Simulation summary

- antifluorite Mg2Ge (Fm-3m), neutral Li interstitial, 24-atom cell, Mg-rich: PBE+D3(BJ) (remark: doubtful: it includes the strain energy of another functional's geometry) defect formation energy -0.10 eV
- titanium rhenium silicide TiReSi, (10-10) surface slab, about 8 Å thick, orientation given in the ordered crystal's axes, with tungsten in place of the outermost rhenium: r2SCAN+SOC density of states within about 0.2 eV of the Fermi energy 0.786 states/eV per atom